DFT results

α-alumina (R-3c, rhombohedral), chlorine dopant on an oxygen site complexed with an aluminum vacancy, charge -1, spin 1/2, about C1 symmetry, nucleus: Al with 6 O at 1.85 to 1.97 Å, 3.01 Å from the atom with the most spin | HSE06 hybrid DFT (remark: the isotropic part lacks core polarization) | aluminum-27 A-tensor principal value closest to zero -1.23 MHz | aluminum-27 A-tensor principal value ranked second by magnitude -3.08 MHz | largest-magnitude principal value of the ²⁷Al hyperfine tensor -3.41 MHz
wurtzite AlN (P63mc), As on N's site, charge +3, spin 1/2, about C1 symmetry, nucleus: Al with 4 N at 1.86 to 1.91 Å, 4.97 Å from the atom with the most spin | HSE06 hybrid DFT (remark: the isotropic part lacks core polarization) | aluminum-27 A-tensor principal value closest to zero 7.12 MHz | aluminum-27 A-tensor principal value ranked second by magnitude 7.19 MHz | largest-magnitude principal value of the ²⁷Al hyperfine tensor 13.3 MHz